Simulation summary

When As on the S site (AsS) in YPS (Pnma) (4c position, (x, y, z) = (0.49, 0.25, 0.69)) is calculated with r2SCAN with HSE06 band edges, the transition level above valence band (+1/0) is 0.06 eV, the transition level below conduction band (+1/0) is 0.84 eV, the transition level above valence band (0/-1) is 0.58 eV and the transition level below conduction band (0/-1) is 0.32 eV.

We ran PBE0 on the Zn-Zr pair (ZnIn–ZrIn) in cubic indium sesquioxide and found that its transition level above valence band (+2/+1) is 0.55 eV and its transition level above valence band (+1/0) is 0.89 eV.

We ran HSE on an As-site vacancy (VAs) in RuTaAs (F-43m) and found that its transition level above valence band (-2/-3) is 1.16 eV and its transition level below conduction band (-2/-3) is 0.17 eV.

We ran HSE on interstitial O in Ba3Ti2O7 (Fmm2) and found that its transition level above valence band (+1/0) is 0.85 eV, its transition level below conduction band (+1/0) is 3.02 eV, its transition level above valence band (0/-2) is 2.42 eV and its transition level below conduction band (0/-2) is 1.45 eV.

We ran HSE on Ag on the Na site (AgNa) in PtNa2H6 (Fm-3m) and found that its transition level above valence band (+4/+2) is 0.41 eV, its transition level below conduction band (+4/+2) is 4.19 eV, its transition level above valence band (+2/0) is 1.14 eV and its transition level below conduction band (+2/0) is 3.46 eV.

When Mg on Tb's site in TbTaO4 (C2/c) is calculated with DD-RSH-CAM (remark: 4f levels left out), the transition level above valence band (+3/+2) is 1.76 eV, the transition level below conduction band (+3/+2) is 5.21 eV, the transition level above valence band (+2/-1) is 1.83 eV and the transition level below conduction band (+2/-1) is 5.14 eV.

When F on the Se site (FSe) in AlCuTeSe (Cc) is calculated with HSE (remark: further charges may be stable), the transition level above valence band (+1/-1) is 1.40 eV and the transition level below conduction band (+1/-1) is 0.76 eV.

We ran DD-RSH-CAM on Li on the Sr site (LiSr) in ZrSr6O8 (Fm-3m) and found that its transition level above valence band (+1/0) is 2.17 eV, its transition level below conduction band (+1/0) is 4.75 eV, its transition level above valence band (0/-1) is 2.29 eV and its transition level below conduction band (0/-1) is 4.63 eV.